Relaxed structures from a DFT study of an N vacancy near the interface of Si3N4 on GaN(1-100)

They can include metastable forms and reference structures, such as a clean host or a free molecule. Learned potentials proposed many of the starting structures, and made any amorphous part.

A periodic cell (Ga80H18N149Si50, charge +2, net moment 1 μB), relaxed in r2SCAN:
297
Lattice="12.7344 0 0 0 10.3688 0 -0.7444 -0.0573 24.4299" pbc="T T T"
Ga 4.683 2.17 0.446
Ga 7.791 2.586 0.446
Ga 10.943 2.44 0.527
N 1.421 9.613 0.617
Ga 1.468 2.529 0.657
N 1.317 4.578 0.707
N 7.667 4.6 0.709
N 10.845 9.689 0.695
N 10.824 4.457 0.762
N 4.736 9.698 0.849
Ga 1.258 7.701 0.91
Ga 10.833 7.725 0.937
Ga 7.724 7.715 0.964
Ga 4.548 7.755 0.955
N 7.777 9.652 0.976
N 9.337 1.951 1.54
Ga 12.534 10.34 1.526
N 3.104 1.929 1.599
N 12.551 1.926 1.554
N 6.253 1.98 1.569
Ga 3.013 10.312 1.65
Ga 9.361 0.014 1.741
Ga 12.434 5.144 1.705
Ga 2.889 5.198 1.665
Ga 6.088 5.158 1.699
Ga 6.234 0.023 1.81
Ga 9.273 5.135 1.754
N 2.9 7.121 1.773
N 6.104 7.085 1.846
N 9.28 7.072 1.882
N 12.414 7.099 1.852
Ga 12.521 2.542 3.439
Ga 9.34 2.554 3.447
N 12.528 9.719 3.422
Ga 3.027 2.557 3.46
Ga 6.178 2.572 3.458
N 2.967 4.512 3.467
N 6.12 4.51 3.509
N 12.491 4.492 3.519
N 2.977 9.706 3.483
N 9.303 4.492 3.554
Ga 2.933 7.749 3.603
Ga 6.13 7.752 3.641
Ga 12.475 7.762 3.625
N 6.167 9.711 3.598
N 9.355 9.713 3.554
Ga 9.311 7.752 3.653
N 1.403 1.934 4.366
N 4.595 1.932 4.411
N 7.757 1.932 4.405
N 10.937 1.924 4.391
Ga 1.352 5.144 4.431
Ga 4.539 5.157 4.449
Ga 10.963 10.345 4.427
Ga 1.37 10.351 4.39
Ga 10.907 5.141 4.468
Ga 7.72 5.153 4.469
N 1.348 7.099 4.49
N 4.521 7.107 4.502
N 7.712 7.1 4.531
N 10.901 7.095 4.534
Ga 4.554 10.352 4.453
Ga 7.768 10.353 4.478
Ga 1.387 2.555 6.24
N 1.375 9.7 6.231
Ga 4.575 2.568 6.269
Ga 7.75 2.561 6.269
Ga 10.936 2.55 6.258
N 1.38 4.507 6.265
N 4.552 4.517 6.278
N 7.721 4.507 6.292
N 10.912 4.499 6.298
Ga 1.36 7.742 6.314
Ga 7.723 7.745 6.346
Ga 10.907 7.736 6.346
Ga 4.54 7.751 6.329
N 4.546 9.705 6.274
N 7.754 9.698 6.288
N 10.954 9.693 6.264
N -0.197 1.914 7.186
N 2.975 1.93 7.185
N 6.159 1.933 7.21
N 9.346 1.917 7.192
Ga -0.218 5.132 7.202
Ga 9.313 5.134 7.224
Ga 2.965 5.151 7.211
Ga 6.139 5.154 7.225
N 2.948 7.104 7.225
N 6.127 7.107 7.245
N 9.307 7.086 7.245
N 12.508 7.086 7.223
Ga -0.194 10.33 7.19
Ga 2.95 10.345 7.179
Ga 6.151 10.349 7.168
Ga 9.358 10.333 7.172
Ga -0.189 2.531 9.046
Ga 9.347 2.544 9.046
Ga 2.984 2.578 9.032
N -0.209 4.481 9.036
Ga -0.241 7.721 9.043
Ga 2.949 7.75 9.045
N -0.179 9.676 9.028
N 2.961 9.705 9.011
N 6.154 9.714 8.98
N 9.351 9.671 8.983
Ga 6.164 2.582 9.065
N 2.984 4.525 9.054
N 6.145 4.524 9.061
N 9.295 4.49 9.064
Ga 9.289 7.718 9.07
Ga 6.13 7.76 9.07
Ga 4.565 0.025 9.864
Ga 10.912 5.088 9.944
N 10.889 7.041 9.938
N 1.35 7.088 9.949
Ga 7.763 10.34 9.86
Ga 10.94 10.286 9.903
N 1.42 1.906 9.991
N 7.763 1.931 10
N 10.95 1.87 9.969
N 4.556 1.982 10.009
Ga 1.379 5.129 9.96
Ga 7.71 5.138 10.033
Ga 4.577 5.164 10.011
N 4.534 7.116 9.977
N 7.696 7.09 10.031
Ga 1.401 10.322 9.99
N 7.768 9.663 11.638
N 4.617 9.765 11.64
Ga 10.832 7.644 11.748
Ga 1.297 7.737 11.746
N 10.951 9.584 11.695
Ga 1.464 2.53 11.829
Ga 10.986 2.46 11.817
N 10.906 4.401 11.755
N 1.408 4.476 11.787
Ga 4.481 7.807 11.767
Ga 7.796 2.585 11.854
Ga 4.564 2.663 11.867
N 7.659 4.534 11.901
N 4.61 4.609 11.882
Ga 7.643 7.733 11.867
N 1.438 9.692 11.856
Ga 6.227 0.041 12.507
N -0.316 6.977 12.644
Ga 9.365 10.16 12.584
N 6.174 1.952 12.656
Ga -0.231 4.973 12.708
N 2.854 7.108 12.709
Ga -0.214 10.268 12.741
N 9.388 1.728 12.794
N -0.092 1.867 12.751
Ga 9.332 4.931 12.777
Ga 2.946 5.167 12.764
N 9.273 6.923 12.775
Ga 3.143 10.329 12.765
N 6.003 7.347 12.925
N 3.038 1.919 12.975
Ga 6.121 5.269 13.035
H 6.165 2.14 13.66
H 11.989 9.929 14.134
Si 2.679 7.988 14.234
N 3.876 9.161 14.156
N 8.905 9.177 14.198
Si -0.308 7.503 14.283
Si 5.469 8.488 14.329
N 6.45 9.888 14.321
N 9.294 3.873 14.373
N -0.292 4.066 14.354
N 3.17 4.342 14.413
Si 9.247 7.477 14.438
Si 9.598 2.189 14.509
Si -0.092 2.401 14.46
Si 2.917 2.655 14.641
N 1.07 8.477 14.619
N 10.85 7.754 14.945
N 6.029 4.976 14.987
N 11.18 1.794 15.13
Si 7.875 10.067 15.249
N 1.407 2.151 15.392
N 0.172 6.36 15.433
Si 4.481 4.406 15.517
N 8.423 6.31 15.496
H 11.201 0.895 15.596
N 8.611 1.217 15.646
N 2.851 7.115 15.681
N 4.285 2.636 15.794
Si -0.379 4.848 15.847
N 5.577 7.553 15.752
Si 9.177 4.66 15.864
Si 6.753 6.275 16.039
H 10.907 7.788 15.962
Si 1.254 7.451 16.093
H 7.316 3.497 16.458
N 10.764 4.85 16.513
N 7.694 9.054 16.579
Si 4.179 7.098 16.682
H 6.737 8.726 16.682
N 2.232 0.108 16.884
N 8.242 3.547 16.885
N 4.267 5.358 16.978
Si 1.623 1.756 17.132
H 1.594 4.877 17.089
N 0.644 4.54 17.221
Si 8.658 1.886 17.33
Si 4.43 2.229 17.462
N 0.798 8.024 17.574
H 9.908 9.767 17.608
Si 1.042 9.725 17.847
N 6.621 6.238 17.89
N 12.047 9.955 17.937
N 4.792 0.586 18.014
Si 8.536 9.466 17.989
N 2.857 2.519 18.13
Si 10.857 5.357 18.118
N 3.841 8.091 18.063
Si 3.433 9.837 18.087
N 5.627 3.277 18.235
Si 5.375 5.078 18.243
N 7.745 0.668 18.326
N 0.24 2.018 18.257
N 10.109 2.126 18.285
N 10.898 7.053 18.296
Si 12.086 8.216 18.477
Si 11.512 1.058 18.708
Si 0.375 3.723 18.709
H 2.331 6.193 18.857
Si 6.204 0.259 19.027
N 9.331 5.139 18.976
N 8.454 8.07 18.979
N 11.583 4.241 19.235
N 2.096 9.853 19.23
Si 6.853 7.488 19.282
Si 9.973 3.535 19.418
Si 9.542 6.843 19.399
Si 3.419 6.999 19.402
N 6.036 8.987 19.416
N 4.769 5.852 19.695
Si 2.762 2.883 19.85
Si 5.795 2.763 19.904
N 1.576 4.172 19.908
H 7.504 4.349 19.896
N -0.142 8.366 20.083
H 5.318 8.917 20.134
N 11.053 0.462 20.361
N 6.012 1.164 20.503
N 4.314 3.266 20.504
Si 1.489 8.936 20.511
N 6.952 3.84 20.594
N 2.829 7.838 20.806
N 9.459 2.839 20.936
N 2.114 1.809 20.989
H 12.088 3.352 20.958
N 9.992 6.883 21.015
N 6.889 7.19 21.008
Si 4.794 4.797 21.097
H 10.714 6.184 21.212
Si 11.878 9.51 21.169
H 2.759 1.116 21.34
H 7.13 6.248 21.284
Si 1.754 4.981 21.453
Si 10.628 1.712 21.558
N -0.626 2.537 21.561
N 0.703 9.792 21.802
Si 8.029 3.228 21.881
N 3.363 5.251 21.856
Si 0.972 2.317 22.15
Si 5.903 0.983 22.278
N 1.153 6.386 22.343
Si 9.8 7.824 22.393
Si 6.951 8.245 22.436
H 11.575 3.881 22.494
Si 2.604 7.439 22.488
N 10.991 9.06 22.54
N 8.52 9.022 22.642
N 1.242 3.918 22.666
N 5.582 4.826 22.695
N 5.745 9.557 22.653
N 7.114 2.09 22.902
N 8.446 4.594 22.872
N 11.462 4.828 22.885
N 2.678 9.154 23.111
N 10.142 1.322 23.196
N 4.421 1.206 23.257
Si 0.342 5.194 23.425
Si 4.089 5.321 23.406
Si 9.837 10.02 23.388
Si 1.213 10.075 23.382
Si 6.995 5.326 23.537
Si 4.188 9.87 23.506
N 1.048 1.388 23.566
Si 9.957 5.153 23.589
N 9.9 6.816 23.738
N 3.72 6.926 23.704
N 6.887 7.02 23.654
H 0.039 6.806 24.087
H 6.975 9.857 24.422

A periodic cell (Ga80H18N149Si50, charge -2, net moment 1 μB), relaxed in r2SCAN:
297
Lattice="12.7344 0 0 0 10.3688 0 -0.7444 -0.0573 24.4299" pbc="T T T"
H 7.741 9.944 0.003
Ga 4.641 2.505 0.181
Ga 10.965 2.46 0.541
Ga 7.772 2.608 0.464
N 1.443 9.634 0.632
Ga 1.527 2.535 0.664
N 1.316 4.578 0.653
N 7.747 4.605 0.727
N 10.871 9.695 0.715
N 10.851 4.465 0.751
Ga 1.309 7.71 0.898
Ga 4.507 7.675 0.871
Ga 10.856 7.725 0.931
N 4.757 9.654 0.855
Ga 7.717 7.748 0.998
N 7.79 9.69 0.989
N 6.215 2.019 1.523
Ga 12.571 10.354 1.52
N 3.123 1.947 1.616
N 12.571 1.938 1.555
N 9.358 1.965 1.55
Ga 2.999 5.196 1.611
Ga 3.074 10.359 1.641
Ga 9.375 0.033 1.742
Ga 6.061 5.22 1.665
Ga 9.299 5.155 1.733
Ga 12.481 5.153 1.661
Ga 6.209 0.088 1.77
N 12.438 7.111 1.838
N 2.883 7.156 1.828
N 9.305 7.097 1.887
N 6.116 7.166 1.863
Ga 3.032 2.597 3.433
Ga 6.168 2.617 3.39
Ga 9.344 2.586 3.435
Ga 12.537 2.567 3.427
N 12.537 9.739 3.431
N 2.946 4.541 3.51
N 12.5 4.519 3.506
N 6.135 4.554 3.512
N 2.989 9.744 3.501
N 9.316 4.524 3.555
Ga 2.94 7.786 3.602
Ga 6.122 7.814 3.622
Ga 9.318 7.777 3.649
Ga 12.493 7.777 3.606
N 9.363 9.74 3.566
N 6.169 9.773 3.595
Ga 1.384 0.012 4.382
Ga 4.56 0.032 4.445
Ga 10.973 0.002 4.419
N 1.401 1.96 4.381
N 4.603 1.977 4.414
N 7.756 1.973 4.395
N 10.945 1.951 4.392
Ga 1.364 5.171 4.422
Ga 4.538 5.187 4.423
Ga 7.713 5.186 4.445
Ga 10.919 5.167 4.448
Ga 7.764 0.027 4.462
N 1.347 7.128 4.51
N 4.53 7.143 4.516
N 7.714 7.139 4.531
N 10.913 7.122 4.535
Ga 1.385 2.585 6.232
Ga 7.743 2.597 6.247
Ga 10.935 2.577 6.249
N 1.373 9.727 6.24
Ga 4.575 2.606 6.25
N 1.367 4.535 6.281
N 7.722 4.543 6.291
N 10.912 4.527 6.296
N 4.552 4.553 6.284
Ga 1.357 7.768 6.314
Ga 4.54 7.781 6.324
Ga 7.72 7.777 6.336
Ga 10.909 7.761 6.339
N 4.545 9.738 6.28
N 7.751 9.733 6.285
N 10.952 9.72 6.269
Ga -0.196 -0.014 7.189
Ga 2.95 0.004 7.177
Ga 6.148 0.013 7.163
Ga 9.351 -0.008 7.168
N -0.202 1.939 7.193
N 9.34 1.946 7.188
N 2.975 1.959 7.186
N 6.158 1.966 7.209
Ga 2.961 5.177 7.203
Ga 6.137 5.185 7.218
Ga 9.309 5.163 7.215
Ga 12.511 5.155 7.204
N 2.947 7.132 7.232
N 9.306 7.116 7.245
N 12.504 7.111 7.232
N 6.128 7.139 7.252
Ga -0.201 2.549 9.048
Ga 2.975 2.599 9.028
Ga 9.336 2.567 9.041
N -0.223 4.499 9.043
Ga -0.25 7.739 9.047
Ga 2.944 7.771 9.048
N -0.191 9.695 9.03
N 2.952 9.727 9.014
N 6.144 9.741 8.977
N 9.336 9.696 8.983
Ga 6.158 2.609 9.059
N 2.973 4.546 9.056
N 9.284 4.514 9.06
N 6.138 4.552 9.062
Ga 9.278 7.74 9.072
Ga 6.126 7.785 9.075
Ga 4.559 0.044 9.871
Ga 7.747 -0.005 9.872
N 10.882 7.056 9.936
Ga 10.925 10.3 9.91
N 1.41 1.919 9.99
N 10.936 1.885 9.969
N 4.548 2.002 10.005
N 7.754 1.957 9.997
Ga 1.368 5.142 9.965
Ga 10.897 5.103 9.951
Ga 4.565 5.186 10.011
Ga 7.702 5.165 10.04
N 1.344 7.102 9.951
N 4.526 7.138 9.983
N 7.688 7.116 10.036
Ga 1.388 10.333 9.993
N 7.742 9.689 11.637
N 4.601 9.783 11.643
N 10.934 9.589 11.689
Ga 1.444 2.526 11.834
Ga 10.956 2.458 11.829
N 10.88 4.399 11.753
N 1.388 4.47 11.788
Ga 10.821 7.646 11.755
Ga 1.286 7.736 11.757
Ga 4.474 7.824 11.785
Ga 7.787 2.597 11.861
Ga 4.552 2.673 11.867
N 7.644 4.549 11.901
N 4.587 4.619 11.875
Ga 7.637 7.763 11.893
N 1.418 9.693 11.854
Ga 6.211 0.046 12.553
N -0.318 6.959 12.627
Ga 9.343 10.14 12.623
N -0.113 1.848 12.745
N 6.16 1.971 12.65
Ga -0.256 4.958 12.709
N 9.265 6.94 12.748
N 2.841 7.099 12.712
N 9.367 1.726 12.795
Ga 9.313 4.954 12.796
Ga 2.925 5.165 12.77
Ga -0.243 10.246 12.751
Ga 3.12 10.33 12.767
N 5.989 7.368 12.926
N 3.02 1.924 12.967
Ga 6.096 5.295 13.03
H 6.148 2.155 13.656
N 3.817 9.167 14.143
H 11.962 9.891 14.14
Si 2.653 7.974 14.248
N 8.935 9.187 14.199
N -0.362 4.03 14.341
Si -0.312 7.412 14.297
N 9.274 3.86 14.372
N 3.137 4.334 14.416
Si 9.263 7.53 14.429
Si 5.425 8.551 14.368
N 6.348 9.964 14.377
Si 9.559 2.171 14.526
Si -0.124 2.373 14.458
Si 2.896 2.646 14.644
N 1.038 8.437 14.62
N 5.985 4.973 14.954
N 10.866 7.516 14.955
N 11.151 1.761 15.129
Si 7.855 10.018 15.199
N 1.384 2.129 15.378
N 0.269 6.264 15.399
N 8.402 6.301 15.427
Si 4.45 4.406 15.524
H 11.161 0.858 15.588
N 8.565 1.199 15.644
N 2.856 7.13 15.702
N 5.531 7.544 15.735
N 4.265 2.628 15.79
Si -0.405 4.816 15.841
Si 9.147 4.666 15.855
H 10.918 7.322 15.95
Si 6.741 6.282 15.981
Si 1.25 7.412 16.104
H 7.304 3.484 16.453
N 10.737 4.861 16.519
N 7.663 9.012 16.544
Si 4.165 7.087 16.733
H 6.696 8.724 16.664
N 2.194 0.059 16.838
N 8.231 3.526 16.878
N 4.228 5.326 17.001
Si 1.605 1.706 17.124
H 1.56 4.808 17.074
N 0.61 4.469 17.194
Si 8.608 1.841 17.329
Si 4.419 2.191 17.46
N 0.749 7.978 17.573
N 6.656 6.164 17.747
H 9.84 9.668 17.698
Si 0.998 9.689 17.817
N 11.998 9.912 17.925
N 4.757 0.543 18.002
Si 8.445 9.379 17.999
N 2.841 2.483 18.111
Si 10.808 5.336 18.142
N 3.815 8.056 18.111
Si 3.398 9.785 18.082
N 0.198 1.963 18.221
Si 5.433 5.053 18.19
N 7.687 0.609 18.338
N 10.06 2.078 18.298
N 5.602 3.243 18.25
N 10.853 7.03 18.339
Si 12.053 8.192 18.507
Si 11.473 1.01 18.706
Si 0.321 3.655 18.67
H 2.468 6.11 18.896
N 9.295 5.103 19.009
N 8.308 7.976 18.974
Si 6.144 0.227 19.062
N 11.547 4.192 19.214
N 2.034 9.887 19.183
Si 9.947 3.493 19.436
Si 9.457 6.826 19.414
Si 6.666 7.363 19.373
N 5.972 8.958 19.506
Si 3.453 6.934 19.598
N 5.113 6.025 19.674
Si 2.756 2.91 19.82
N 1.501 4.108 19.84
H 7.531 4.306 19.903
Si 5.742 2.808 19.955
N -0.127 8.388 20.096
H 5.208 8.935 20.182
N 11.071 0.457 20.379
N 5.888 1.183 20.507
N 4.271 3.465 20.483
Si 1.515 9.004 20.524
N 7.001 3.773 20.594
N 2.877 8.037 20.825
N 2.217 1.793 20.975
N 9.506 2.824 20.98
H -0.56 3.302 20.974
N 9.991 6.911 21.007
N 6.968 7.187 21.106
Si 4.749 4.977 21.169
H 10.763 6.258 21.171
Si 11.915 9.516 21.198
Si 1.723 5.023 21.312
N 3.259 5.735 21.3
H 2.954 1.237 21.398
H 7.244 6.256 21.388
Si 10.687 1.708 21.587
N -0.537 2.495 21.587
N 0.737 9.829 21.825
Si 8.037 3.206 21.899
Si 1.084 2.301 22.152
N 1.047 6.367 22.216
Si 5.877 0.952 22.293
Si 2.672 7.167 22.388
Si 9.815 7.831 22.402
H 11.581 3.838 22.491
Si 6.981 8.243 22.495
N 1.379 3.938 22.577
N 11.017 9.06 22.556
N 5.471 4.835 22.739
N 8.552 9.031 22.692
N 5.773 9.526 22.676
N 7.113 2.064 22.905
N 8.427 4.605 22.856
N 11.473 4.791 22.858
N 4.397 1.146 23.21
N 10.192 1.32 23.22
N 2.712 8.988 23.201
Si 0.384 5.157 23.36
Si 1.3 10.03 23.405
Si 9.87 10.022 23.413
Si 4.183 9.832 23.518
N 1.172 1.38 23.572
Si 9.964 5.14 23.566
Si 6.937 5.32 23.552
N 9.934 6.806 23.73
N 6.894 7.02 23.703
N 3.489 6.497 23.791
Si 4.147 4.868 24.029
H 0.161 6.843 24.052

A periodic cell (Ga80H18N149Si50, charge -4, net moment 1 μB), relaxed in r2SCAN:
297
Lattice="12.7344 0 0 0 10.3688 0 -0.7444 -0.0573 24.4299" pbc="T T T"
H 7.748 9.936 0.002
Ga 4.716 2.531 0.187
Ga 10.978 2.462 0.543
Ga 7.786 2.609 0.469
N 1.244 4.571 0.627
N 1.441 9.641 0.62
Ga 1.537 2.554 0.662
N 10.856 4.46 0.733
N 7.795 4.594 0.724
N 10.876 9.693 0.709
Ga 1.317 7.712 0.896
Ga 4.524 7.673 0.878
Ga 10.862 7.724 0.93
N 4.769 9.653 0.854
Ga 7.726 7.734 0.997
N 7.804 9.675 0.987
N 6.254 1.987 1.54
N 9.374 1.957 1.547
Ga 3.031 5.158 1.496
Ga 12.579 10.355 1.518
N 3.131 1.945 1.609
N 12.577 1.933 1.555
Ga 6.111 5.199 1.643
Ga 3.082 10.362 1.633
Ga 9.382 0.029 1.741
Ga 9.32 5.151 1.727
Ga 12.473 5.156 1.657
Ga 6.225 0.068 1.777
N 12.438 7.114 1.838
N 2.883 7.161 1.809
N 9.316 7.093 1.888
N 6.136 7.157 1.871
Ga 3.038 2.603 3.417
Ga 6.18 2.607 3.39
Ga 9.352 2.58 3.433
Ga 12.544 2.565 3.423
N 12.542 9.735 3.428
N 2.948 4.542 3.479
N 6.146 4.545 3.501
N 12.5 4.516 3.5
N 2.996 9.74 3.495
N 9.326 4.518 3.551
Ga 2.942 7.775 3.579
Ga 6.13 7.802 3.626
Ga 9.325 7.77 3.65
Ga 12.499 7.775 3.605
N 9.37 9.733 3.565
N 6.178 9.759 3.603
Ga 1.394 0.009 4.375
Ga 4.563 0.027 4.44
Ga 10.981 -0.002 4.418
N 10.951 1.946 4.39
N 1.407 1.956 4.376
N 4.609 1.97 4.406
N 7.768 1.966 4.396
Ga 1.381 5.164 4.399
Ga 4.534 5.178 4.393
Ga 7.717 5.177 4.439
Ga 10.927 5.161 4.448
Ga 7.771 0.021 4.463
N 1.353 7.122 4.503
N 4.532 7.135 4.508
N 7.724 7.13 4.534
N 10.919 7.117 4.536
Ga 1.39 2.582 6.225
Ga 4.579 2.601 6.241
Ga 7.75 2.59 6.246
Ga 10.941 2.571 6.247
N 1.379 9.721 6.236
N 1.371 4.531 6.271
N 4.556 4.548 6.27
N 7.727 4.536 6.288
N 10.916 4.521 6.295
Ga 1.363 7.761 6.306
Ga 4.543 7.772 6.313
Ga 7.725 7.769 6.336
Ga 10.914 7.756 6.339
N 4.549 9.731 6.276
N 7.757 9.725 6.287
N 10.957 9.714 6.268
Ga 2.955 -0.001 7.173
Ga 6.151 0.006 7.16
Ga 9.357 -0.013 7.168
N -0.196 1.933 7.19
N 9.347 1.94 7.189
N 2.98 1.953 7.182
N 6.162 1.96 7.204
Ga -0.215 5.149 7.197
Ga 2.965 5.169 7.192
Ga 6.138 5.176 7.208
Ga 9.314 5.156 7.213
N 2.952 7.125 7.229
N 6.131 7.131 7.248
N 9.312 7.11 7.247
N 12.51 7.105 7.23
Ga -0.19 10.35 7.186
Ga -0.197 2.542 9.044
Ga 2.979 2.592 9.024
Ga 9.34 2.561 9.041
N -0.219 4.493 9.042
Ga -0.245 7.733 9.045
Ga 2.948 7.765 9.043
N -0.187 9.688 9.031
N 2.955 9.72 9.014
N 6.147 9.733 8.977
N 9.341 9.689 8.986
Ga 6.16 2.602 9.053
N 2.977 4.541 9.052
N 6.14 4.545 9.059
N 9.287 4.508 9.061
Ga 9.282 7.734 9.071
Ga 6.128 7.777 9.07
Ga 4.562 0.04 9.868
Ga 7.749 -0.011 9.869
Ga 10.901 5.096 9.947
N 10.886 7.05 9.938
Ga 10.93 10.295 9.908
N 1.415 1.913 9.992
N 7.757 1.95 9.997
N 10.941 1.879 9.972
N 4.553 1.996 10.005
Ga 1.372 5.135 9.96
Ga 4.567 5.18 10.008
Ga 7.704 5.159 10.037
N 1.348 7.095 9.952
N 4.529 7.133 9.985
N 7.69 7.111 10.038
Ga 1.392 10.328 9.992
N 7.743 9.685 11.639
N 4.601 9.781 11.646
N 10.936 9.586 11.694
Ga 1.453 2.522 11.832
Ga 10.957 2.453 11.827
N 10.882 4.396 11.756
N 1.389 4.469 11.791
Ga 10.823 7.643 11.754
Ga 1.287 7.733 11.753
Ga 4.475 7.821 11.782
Ga 7.79 2.594 11.856
Ga 4.549 2.671 11.863
N 7.644 4.547 11.904
N 4.589 4.619 11.879
Ga 7.635 7.758 11.891
N 1.42 9.69 11.859
Ga 6.211 0.046 12.552
N -0.318 6.958 12.634
Ga 9.343 10.136 12.623
N 6.161 1.97 12.651
Ga -0.254 4.955 12.706
N 2.841 7.098 12.718
Ga -0.241 10.246 12.748
N 9.37 1.719 12.805
N -0.108 1.849 12.752
Ga 9.313 4.949 12.792
Ga 2.928 5.162 12.769
N 9.266 6.936 12.754
Ga 3.12 10.329 12.77
N 5.987 7.374 12.936
N 3.023 1.921 12.984
Ga 6.097 5.295 13.031
H 6.15 2.158 13.656
H 11.972 9.896 14.143
Si 2.654 7.974 14.25
N 3.816 9.167 14.152
N 8.936 9.185 14.205
N -0.364 4.03 14.345
Si -0.313 7.411 14.3
N 9.273 3.857 14.377
N 3.134 4.337 14.424
Si 9.262 7.528 14.43
Si 5.425 8.55 14.369
N 6.348 9.965 14.38
Si 9.561 2.168 14.528
Si -0.123 2.374 14.461
Si 2.896 2.647 14.649
N 1.038 8.434 14.627
N 5.983 4.972 14.963
N 10.866 7.517 14.961
N 11.153 1.764 15.137
Si 7.854 10.018 15.2
N 1.382 2.135 15.387
N 0.266 6.264 15.405
N 8.4 6.301 15.433
Si 4.446 4.41 15.532
H 11.165 0.859 15.593
N 8.566 1.198 15.65
N 2.856 7.129 15.706
N 5.53 7.545 15.741
N 4.262 2.632 15.798
Si -0.408 4.815 15.843
Si 9.144 4.665 15.856
Si 6.736 6.279 15.986
H 10.917 7.327 15.956
Si 1.25 7.411 16.106
H 7.298 3.491 16.471
N 10.734 4.863 16.521
N 7.661 9.016 16.548
Si 4.162 7.094 16.743
H 6.696 8.718 16.662
N 2.19 0.062 16.84
N 8.23 3.526 16.884
N 4.224 5.331 17.009
Si 1.602 1.708 17.13
H 1.557 4.805 17.074
N 0.607 4.468 17.196
Si 8.607 1.841 17.333
Si 4.414 2.196 17.466
N 0.745 7.98 17.573
N 6.656 6.161 17.748
H 9.834 9.671 17.703
Si 0.996 9.69 17.819
N 11.995 9.913 17.923
N 4.752 0.548 18.001
Si 8.438 9.382 18.004
N 2.835 2.487 18.116
Si 10.802 5.341 18.142
N 3.813 8.062 18.115
Si 3.396 9.783 18.086
N 0.194 1.965 18.226
Si 5.428 5.057 18.2
N 7.683 0.613 18.339
N 10.06 2.08 18.297
N 5.597 3.246 18.251
N 10.845 7.036 18.337
Si 12.05 8.193 18.509
Si 11.471 1.01 18.71
Si 0.321 3.659 18.675
H 2.464 6.13 18.885
N 9.294 5.105 19.009
N 8.302 7.979 18.975
Si 6.137 0.234 19.064
N 11.544 4.198 19.209
N 2.028 9.894 19.183
Si 9.948 3.496 19.44
Si 9.449 6.828 19.421
Si 6.657 7.364 19.382
N 5.97 8.964 19.501
Si 3.446 6.915 19.635
N 5.12 6.03 19.682
Si 2.754 2.923 19.827
N 1.498 4.12 19.838
H 7.54 4.3 19.891
Si 5.74 2.812 19.958
N -0.127 8.387 20.095
H 5.215 8.942 20.188
N 11.06 0.448 20.374
N 5.879 1.184 20.506
N 4.269 3.474 20.479
Si 1.514 9.017 20.531
N 7.023 3.746 20.572
N 2.877 8.054 20.829
N 2.225 1.803 20.983
N 9.515 2.824 20.979
H -0.571 3.321 20.976
N 9.998 6.917 21.004
N 6.977 7.195 21.104
Si 4.734 4.975 21.207
H 10.758 6.252 21.178
Si 11.907 9.51 21.197
Si 1.713 5.045 21.317
N 3.248 5.756 21.266
H 2.977 1.286 21.433
H 7.066 6.236 21.407
Si 10.691 1.706 21.583
N -0.534 2.491 21.554
N 0.721 9.844 21.819
Si 8.04 3.206 21.896
Si 1.077 2.315 22.147
N 1.056 6.385 22.235
Si 5.885 0.95 22.297
Si 2.692 7.2 22.406
Si 9.807 7.828 22.403
H 11.556 3.858 22.461
Si 6.98 8.237 22.505
N 1.359 3.952 22.564
N 11.013 9.053 22.552
N 5.468 4.822 22.733
N 8.551 9.032 22.686
N 5.78 9.528 22.678
N 8.422 4.604 22.841
N 11.451 4.815 22.806
N 7.13 2.053 22.898
N 4.411 1.153 23.207
N 10.202 1.315 23.212
N 2.706 9.043 23.179
Si 0.359 5.165 23.36
Si 9.873 10.02 23.411
Si 1.294 10.055 23.399
Si 6.912 5.302 23.549
Si 4.187 9.842 23.521
N 1.15 1.397 23.565
Si 9.951 5.138 23.553
N 3.597 6.592 23.741
N 9.931 6.805 23.73
N 6.907 7.009 23.701
H 0.126 6.848 24.057
Si 4.042 4.877 24.181
